{"compound": "Cu2Hg2CdBe3Al2Te10(1 1 -1) slab", "space_group": "C2, No. 5", "method": "r2SCAN+rVV10", "surface energy γ [J/m²]": 0.52}
{"compound": "Nd2MgNi2", "space_group": "P4/mbm, No. 127", "method": "r2SCAN meta-GGA", "bulk modulus [GPa]": 65}
{"compound": "ordered Ge0.5Si0.5O2(01-12) slab", "space_group": "P3_121, No. 152", "method": "r2SCAN+rVV10", "semilocal EA [eV]": 3.25, "ionization potential (semilocal DFT) [eV]": 8.50}
{"compound": "LaBiSe4", "space_group": "P4/nmm, No. 129", "method": "r2SCAN+D4", "heat of formation [eV atom⁻¹]": -1.11}
{"compound": "Mg3MoN4", "space_group": "Pmn2_1, No. 31", "method": "r2SCANh", "theoretical bandgap [eV]": 4.22}
{"compound": "CrTa5S4", "space_group": "Aem2, No. 39", "method": "r2SCAN meta-GGA", "shear modulus of elasticity [GPa]": 67, "E-modulus [GPa]": 169}
{"compound": "Ti3Al2N2", "space_group": "R-3m, No. 166", "method": "r2SCAN+rVV10", "volume per atom [Å3/atom]": 12.6}
{"compound": "TaW10Mo3As", "space_group": "P3m1, No. 156", "method": "r2SCAN meta-GGA", "volume per atom [Å3/atom]": 15.8}